Calculated properties

Cs2PbI3Cl (space group Immm, no. 71) by HSE06 hybrid DFT => computed least direct gap 2.51 eV, computed band gap with spin-orbit coupling 1.74 eV, computed least direct gap with spin-orbit coupling 1.74 eV
Cu4Au3Zn (space group Immm, no. 71) by r2SCAN meta-GGA => states at Fermi level with spin-orbit coupling 0.28 per eV per atom